Computed values

Q: What does rev-vdW-DF2 give for SnPb3Se3Te (space group P4mm)?
A: The density is 7.586 g/cm3, the mean nearest-neighbour distance is 3.003 angstrom, the lattice constant a is 4.399 angstrom, the unit cell dimension c is 12.50 angstrom and the average distance from the Pb site to its 3 nearest neighbors is 3.084 angstrom.

Q: What does DFT (PBE) give for TiCrBi intermetallic (space group P-62m) (remark: doubtful)?
A: The average volume per atom is 19.6 Å3/atom.

Task: estimate the DFT (PBEsol) result for a 2D sheet of PbGeS2Se2 (+2.4% biaxial strain in its plane).
Answer: N(E) within ~0.2 eV of EF 0.299 states/eV per atom

Q: What does MACE-MPA-0 (machine-learned potential) give for MnFe2Ni9 intermetallic (space group P4/mmm) (+1% biaxial strain in the (001) plane, other dimensions held)?
A: The strain energy is 3.026 meV/atom and the mean in-plane stress σ∥ (positive = tensile) is 4.191 GPa.

Task: estimate the r2SCAN meta-GGA result for Pt2GaAl2 (space group P3m1).
Answer: N(E) within ~0.2 eV of EF 0.165 states/eV per atom

Task: estimate the r²SCAN+D3(BJ) result for TaNbMo2S8 (space group Pm).
Answer: lattice constant a 5.656 angstrom, unit-cell parameter b 3.259 angstrom, unit cell dimension c 12.20 angstrom, density 5.399 g/cm3, mean nearest-neighbour distance 2.420 angstrom and lattice parameter β (conventional cell) 99.03 degrees

Task: estimate the PBE+D2 result for Mo2S3Se (space group P3m1) (-2% uniaxial strain along [0001]).
Answer: electron effective mass 0.56 m₀

Task: estimate the SevenNet-0 (machine-learned potential) result for IrCo5 intermetallic (space group C2/m).
Answer: G_Hill 61.45 GPa, Hill Young's modulus EH 167.8 GPa, Poisson's ratio (Hill) 0.366, longitudinal sound velocity vl (polycrystalline) 4.966 km/s, transverse sound velocity vt of the polycrystalline aggregate 2.286 km/s and Debye temperature ΘD from the average sound velocity 340.1 K

Task: estimate the Stillinger-Weber (force field) result for Hg2SSe (space group P3m1) (+1% uniaxial strain along [0001]) (remark: without LO-TO splitting).
Answer: top zone-centre optical mode 337 cm⁻¹

Task: estimate the MACE-MPA-0 (machine-learned potential) result for Rh2Co4CuAl7 intermetallic (space group Amm2) (+5.4% shear strain between [100] and [010]).
Answer: strain energy 13.81 meV/atom and shearing stress 6.636 GPa

Q: What does DFT (PBEsol) give for InGa2P2Sb (space group Imm2) (on the lattice of InGa2As2Sb)?
A: The calculated Eg is 0.00 eV.

Task: estimate the r2SCAN meta-GGA result for elpasolite Rb2NaAlF6.
Answer: electron effective mass 0.49 m₀

Task: estimate the DFT (PBE) result for cubic perovskite lead hafnium oxide (remark: doubtful: it includes the strain energy of another functional's geometry).
Answer: heat of formation -2.45 eV per atom

Task: estimate the PW91 result for Co2Ir intermetallic (space group I4/mmm) (at 10 GPa).
Answer: net magnetic moment μ 0.00 μB per atom

Task: estimate the PBEsol+D3(BJ)+U result for ZnCdTe2 (space group P-4m2) (+1.2% biaxial strain in the (001) plane).
Answer: minimum optical phonon frequency ω_min at the Γ point (imaginary modes negative) 38.91 cm⁻¹

Q: What does r2SCAN meta-GGA give for A15 Nb3Ir (+2.4% biaxial strain in the (001) plane)?
A: The density is 11.08 g/cm3, the mean nearest-neighbour distance is 2.667 angstrom, the smallest first-neighbour distance of iridium is 2.862 angstrom, the d_max from Ir to its first coordination shell is 2.946 angstrom and the out-of-plane strain normal to (001) is -1.303 %.
Experiment gives unstrained Nb3Ir (Pm-3n) a density of 11.52 g/cm³.

Q: What does DFT (PBEsol) give for WMo (space group Ama2) (+3.6% biaxial strain in the (010) plane)?
A: The average volume per atom is 16.4 Å3/atom.

Q: What does HSE06@PBE give for the barium aluminum hafnium oxide BaAl2HfO6 (space group P4/mmm)?
A: The calculated minimum vertical band gap is 4.351 eV.

Task: estimate the PBEsol+D3(BJ) result for BaSrAu10 intermetallic (space group P6/mmm) (+0.8% uniaxial strain along [0001]) (remark: doubtful: it includes the strain energy of another functional's geometry).
Answer: strain energy 1.617 meV/atom

Q: What does PBE+D3(BJ) give for Al2B2N3As (space group P3m1)?
A: The heat of formation is -0.17 eV per atom.

Q: What does DFT (PBE) give for the samarium manganese silicide Sm2Mn3Si6 (space group Amm2)?
A: The lattice constant a is 5.547 angstrom, the unit-cell parameter b is 5.553 angstrom and the unit cell dimension c is 24.85 angstrom.

Q: What does DFT (PBE) give for InGaAsBi (space group Pmm2) (+1.2% biaxial strain in the (100) plane)?
A: The average volume per atom is 31.9 Å3/atom.

Q: What does DFT (PBEsol) give for Ge2SbGaTe5 (space group P3m1) (at 1 GPa)?
A: The N(E) within ~0.2 eV of EF is 0.285 states/eV per atom.

Task: estimate the DFT (PBE) result for lead zirconate titanate 50/50 (space group R3m).
Answer: electron effective mass 1.48 m₀